With DFT (r2SCAN), we obtain for Y6ScIn5 in Immm a second-order elastic constant C<sub>11</sub> of 114 GPa, a second-order elastic constant C<sub>12</sub> of 55.1 GPa, a second-order elastic constant C<sub>13</sub> of 16.4 GPa, a second-order elastic constant C<sub>22</sub> of 70.6 GPa, a second-order elastic constant C<sub>23</sub> of 50.8 GPa and a second-order elastic constant C<sub>33</sub> of 107 GPa. With r²SCAN+rVV10 shifted to the HSE06 gap, we obtain for the cesium chromium neptunium sulfide CsCrNpS<sub>4</sub> in P-1, triclinic a static index of refraction (electronic only) of 2.83, an optical dielectric constant of 7.99, an index of refraction n for 589 nm light of 2.12, a Δn (long-wavelength limit) of 0.933, an optical anisotropy Δn (589 nm) of 0.826 and a direct absorption onset at α = 1 μm⁻¹ of 1.19 eV. Calculations on Ba3Ca3As2P4 in P-62m with r²SCAN+rVV10 shifted to the HSE06 gap yield a computed absorption threshold measured from the band-gap energy of 1.03 eV, a direct absorption onset at α = 10 μm⁻¹ of 2.11 eV, an α at 589 nm (direct transitions only) of 9.7 per μm and a theoretical maximum power conversion efficiency of a 0.5 μm thick solar cell from direct absorption of 9.4 %. Calculations on the tin selenide Sn<sub>2</sub>Se<sub>3</sub> in Pnma, orthorhombic with r²SCAN+rVV10 yield a heat of formation of -0.5 eV atom⁻¹. Calculations on Ba<sub>2</sub>YCu<sub>2</sub>CoO<sub>7</sub> in Pmmm, orthorhombic with r²SCAN+U yield a net magnetic moment μ of 0.0 μ_B/atom. With r²SCAN+rVV10, we obtain for C<sub>22</sub>H<sub>20</sub>CdN<sub>6</sub>O<sub>10</sub> in P-1, triclinic a cell volume per atom of 9 Å^3/atom. Calculations on Ag2CuAlF6 in C2/m with r²SCAN shifted to the HSE06 gap yield a static index of refraction (electronic only) of 1.76, an optical dielectric constant of 3.11, an index of refraction n for 589 nm light of 1.84, a Δn (long-wavelength limit) of 0.244, an optical anisotropy Δn (589 nm) of 0.344 and an Abbe number of 12. Calculations on the rubidium lanthanum neptunium oxide Rb<sub>4</sub>LaNp<sub>3</sub>O<sub>12</sub> in C2/m, monoclinic with r²SCAN+U yield a minimum neptunium–oxygen bond distance d<sub>min</sub> of 1.95 angstrom, a minimum lanthanum–oxygen bond distance d<sub>min</sub> of 2.38 angstrom and a minimum rubidium–oxygen bond distance d<sub>min</sub> of 3.08 angstrom.